compound & space group & system & method & remark & result \\
\hline
Sn_Ga with added H near the a-Al2O3/a-InGaZnO4 interface & - & 0.6 Å from interface 1 on the amorphous InGaZnO4 side & r2SCAN meta-GGA & one site in one model; includes a wider rearrangement of the stack; not checked against measurements & E_bind of H (isolated-atom reference, positive = stable against loss of the atom), same charge +1 with and without the atom 1.91 eV \\
beta-trisilicon tetranitride & - & Sr atom occupying a Si lattice site, Δμi = 0 for all elements, relative to the elemental phases & rev-vdW-DF2 with HSE06 band edges & not converged with the cell's size; not checked against measurements & defect formation enthalpy with the Fermi energy at midgap 4.13 eV; stable charge state q at midgap EF -2 e \\
the fourth transition state in the aqueous cleavage of the Si-O bond of Si(OH)F2-OSiH3 (a cluster model of SiO2) by water (helped by acetic acid) & - & 3 further explicit waters, etchant at 1 mol/L, associative path; at this point: Si-O breaks & B3LYP-D4/C-PCM & - & Si(central)–O(leaving) bond length 2.218 angstrom; unsigned wavenumber of the imaginary mode 131 cm⁻¹ \\
scission of surface-bound CH3C(CH)N into surface-bound CH3CN and CH on W(110) & - & - & r2SCAN+rVV10//rev-vdW-DF2 & not checked against measurements & reaction energy with each species adsorbed separately -1.23 eV \\
gaseous GaMe2(NH3) & - & name: amminedimethylgallium & r2SCAN-D4//ωB97X-D3(BJ) & not checked against measurements & vertical ionization energy 6.08 eV; adiabatic ionisation energy 4.99 eV; vertical electron affinity 0.09 eV; AEA (anion consists of loosely bound fragments) 0.54 eV; vertical detachment energy (VDE) of the anion as a loosely bound fragment complex 1.37 eV \\
H elimination from adsorbed cyclo[CH(SiH2)CHCHCHCH] to adsorbed cyclo[CH(SiH)CHCHCHCH] plus adsorbed H on the Si-terminated CoSi2(111) surface & - & - & rev-vdW-DF2 & - & stretched Si-H bond length in the TS geometry (bond breaking) 1.96 angstrom; magnitude of the TS imaginary frequency with the slab atoms held fixed 146 cm⁻¹; net atomic Bader charges summed over the adsorbate in the transition state -0.22 e; ZPE correction to the forward barrier -0.03 eV \\
Ti at the (21-31) twin boundary in hcp Ru & - & substituting for Ru, 3.21 solute atoms per nm² & LAK + Landauer transport & the same calculation in r2SCAN missed its lab check on pure metals' clean boundaries; may not be converged & added area-specific resistance vs. the undoped boundary 0.115 fΩ m²; ASR (area-specific resistance) 0.893 fΩ m²; mean electron reflectance 57.5 %; specific Landauer conductance (per unit area) 0.6444 ×10¹⁵ S/m² \\
Y-doped wurtzite GaN with Y on 16.7% of cation sites & - & uniform switching path through layered-hexagonal, (0001) film, ε_biax = +3%, one quasirandom Ga40Y8N48 cell & r2SCAN+rVV10 & - & volume per cation at the transition state 23.92 Å3; transition-state c/a ratio 1.427; calculated energy band gap (at the transition state) 1.68 eV \\
amorphous SiO2 surface with Si-CH3 species at an areal density of 4.1 nm⁻² & - & C atom (in a molecule with no bond to the surface; bonded to H and 2 C) of intact adsorbed hexafluoroacetylacetone (enol), θ = 0.69 nm⁻² & PBEsol ΔSCF on r2SCAN+rVV10 geometries & not checked against measurements; one small patch, and a learned potential made the glass; at best metastable, as a reacted form is lower & chemical shift ΔEb of the C 1s binding energy relative to the C site bonded to H and 2 C in gas-phase hfacH -1.35 eV \\
gas-phase reaction Hdmap → CH3N(CH3)CH2CHCH2 + H2O & - & Hdmap: 1-dimethylamino-2-propanol & r2SCAN-D4//PBE0-D3(BJ) & the same calculation in ωB97M-V missed its lab check on main-group barriers & activation enthalpy at 298 K (one step) 254.7 kJ/mol \\
coherent rutile TiO2/HfO2 multilayer with periodic (001) stacking & - & 5 then 1 cation planes per repeat, cell relaxed to zero stress and then held fixed, C2/m symmetry, axes referred to ideal rutile with a ≤ b, one domain, 0 K & DFT-LDA & the same calculation in r2SCAN+rVV10 missed its lab check; the rutile cell can't hold a distortion that may lower it; undoped rutile TiO2 comes out much too soft & finite-field dielectric constant along the stacking direction between ±1 MV/cm 235; P(1 MV/cm) − P(0) normal to the layers 20.70 μC/cm2; stored energy density U at 1 MV/cm along the stacking direction 8.73 J/cm³ \\
sinoite (disilicon dinitride oxide) & - & Si monovacancy, spin-polarized, total moment 1 μB at charge state -3 and 0 μB at charge state -4 & HISS & an unsure charge correction; such values missed their lab check & Franck–Condon energy EFC in final charge state -3, from the ground-state geometry of initial charge state -4 1.04 eV; dimensionless Huang–Rhys coupling constant S for the defect relaxing in charge state -3 from its charge -4 geometry 17; effective phonon frequency ħΩ for charge state -3 in the -3/-4 configuration coordinate diagram 52 meV; Franck–Condon energy EFC in final charge state -4, from the ground-state geometry of initial charge state -3 1.12 eV; dimensionless Huang–Rhys coupling constant S for the defect relaxing in charge state -4 from its charge -3 geometry 18; effective phonon frequency ħΩ for charge state -4 in the -3/-4 configuration coordinate diagram 55 meV \\
gaseous Al(GeH3)Cl2 & - & name: dichloro(germyl)aluminium & binary-encounter-Bethe (BEB) theory on Hartree-Fock orbitals with an ωB97M-V threshold & not checked against measurements & Maxwellian-averaged ionization rate coefficient at an electron temperature of 2 eV 2.7e-16 m³/s; Maxwellian-averaged ionization rate coefficient at an electron temperature of 3 eV 2.5e-15 m³/s; Maxwellian-averaged ionization rate coefficient at an electron temperature of 5 eV 1.8e-14 m³/s; Maxwellian-averaged ionization rate coefficient at an electron temperature of 10 eV 9.7e-14 m³/s \\
the gas-phase reaction Ti(iBu)(NMe2)3 → Ti(NMe2)3 + iBu & - & - & r2SCAN-D4//PBE0-D3(BJ) & - & bond dissociation energy at 298 K (as an enthalpy) 250.5 kJ/mol \\
H at an interstitial site in amorphous In-Zn oxide (In:Zn = 1:1 at. ratio) & - & - & HSE06 hybrid DFT & a learned potential made the glass; not checked against measurements; in r2SCAN it would probably ionise first at some sites; a larger cell would probably lower r2SCAN's barrier at some sites & std. dev. of the lowest single-hop energy barrier over sites, H migration among metal sites, charge state -1 0.35 eV \\
gaseous CoOCl2⁺ & - & quintet, rearranged, cation of: dichlorooxocobalt & ωB97X-D3(BJ) & - & ω_1 (harmonic, 6 modes in ascending order) 63 cm⁻¹; ω_2 (harmonic, 6 modes in ascending order) 76 cm⁻¹; ω_3 (harmonic, 6 modes in ascending order) 105 cm⁻¹; ω_4 (harmonic, 6 modes in ascending order) 249 cm⁻¹; ω_5 (harmonic, 6 modes in ascending order) 569 cm⁻¹; ω_6 (harmonic, 6 modes in ascending order) 795 cm⁻¹ \\
monoclinic hafnium dioxide & - & Ag interstitial defect, spin-polarized, total moment 1 μB at charge state +2 and 0 μB at charge state +1 & r2SCAN meta-GGA & from an extrapolated curve; such values missed their lab check & Franck–Condon energy EFC in final charge state +2, from the ground-state geometry of initial charge state +1 1.21 eV \\
gaseous HfCpCl & - & name: chloro(cyclopentadienyl)hafnium & binary-encounter-Bethe (BEB) theory on Hartree-Fock orbitals with an ωB97M-V threshold & not checked against measurements; Hartree-Fock's electronic state may differ from DFT's; a ground state's spin is unsure; spin-contaminated & maximum total electron ionization cross section σ_max 18.9 Å²; electron energy at the ionization cross section maximum 68 eV \\
AlMeCl2 adsorbed on hydroxylated monoclinic ZrO2(-111), with 4.5 bridging OH per nm² & - & coverage 0.75 × 10¹⁴ cm⁻², molecular state & r2SCAN+rVV10 & a bond of the surface opens & Bader charge on the adsorbate (net, positive for electron loss) 0.12 e; vacuum level shift upon adsorption 0.63 eV \\
a bilayer of WSSe (Se-W-S from the bottom) on MoSSe (S-Mo-Se from the bottom) in AbA CaC stacking & - & sites lettered from the bottom, anions in capitals, strained to a common lattice & RPA@PBEsol on r2SCAN+rVV10 geometries & not checked against measurements; sensitive to the layer spacing, which this method didn't relax & stacking energy relative to AbA BcB -0.65 meV per unit cell \\
amorphous multicomponent oxide with In, Ga and Zn cations in a mole ratio of 3:1:2 & - & Zn atom (neighbours O at 2.00, 2.01 and 2.02 Å; H at 1.66 Å; nearest metal Ga at 3.06 Å; 1.66 Å from the defect) at an O vacancy holding one H (charge +1; as H on metal; the missing O was bonded to 3 In and 1 Zn; nearest metals Zn at 1.8 Å, In at 2.1 Å, In at 2.5 Å, In at 2.6 Å and Zn at 3.6 Å) & HSE06 on r2SCAN geometries & such values missed their lab check; a learned potential made the glass & C_Q (e²qQ/h) of ⁶⁷Zn -7.4 MHz; asymmetry ηQ of the quadrupole coupling tensor 0.55 \\
gaseous SnH2(NCMe) & - & name: (acetonitrile)dihydridotin & binary-encounter-Bethe (BEB) theory on Hartree-Fock orbitals with an ωB97M-V threshold & not checked against measurements & maximum total electron ionization cross section σ_max 11.6 Å²; electron energy at the ionization cross section maximum 60 eV \\
cubic Sc2O3 & Ia-3 & interstitial As, with the pure elements as reservoirs & r2SCAN with HSE06 band edges & a lower state may be missing; not checked against measurements & defect formation enthalpy with the Fermi energy at midgap 5.09 eV; stable charge state q at midgap EF 1 e \\
indium zinc oxide (amorphous, 1 In per 5 Zn) & - & O atom (neighbours Zn at 1.97 Å (which has 4 O), Zn at 2.04 Å (4 O), Zn at 2.11 Å (4 O), In at 2.11 Å (5 O)), defect-free, melt-quenched sample 2 & LAK ΔSCF on r2SCAN geometries & not checked against measurements; a learned potential made the glass & O 1s core-level binding energy shift relative to the O average in the defect-free film 0.59 eV \\